Calculated properties

Formula & Case & Theory & Remark & Result \\
\hline
amorphous SiO₂ surface with an OH density of 4.1 nm⁻² & RuO4 adsorbed on a full inhibitor layer of HCOOH (bound by HCOOH + OH* → CHO2* + H2O; 4.1 per nm²), 1.45 nm² periodic slab, gas held at 10 Pa & transition-state theory on ωB97M-V//r2SCAN+rVV10 & not checked against measurements; one patch of a glass that a learned potential made; the slab has a lower form; with estimated vibrations & log10(θ) at adsorption-desorption equilibrium for the intact molecule, 250 °C, reactions ignored -5.7 \\
amorphous Si3N4 with 4.3 NH2 and 4.3 NH per nm² & MoO2Cl2 adsorbed on a full inhibitor layer of hexafluoroacetylacetone (enol) (bound by Hhfac + NH2* → C5HO2F6* + NH3; 1.7 per nm²), less one molecule per cell,, 1.16 nm² cell, gas at 10 Pa & transition-state theory on HSE06-D3(BJ)//r2SCAN+rVV10 & not checked against measurements; one patch of a glass that a learned potential made; the slab has a lower form; with estimated vibrations & log10(θ) at adsorption-desorption equilibrium for the intact molecule, 400 °C, reactions ignored -3.9 \\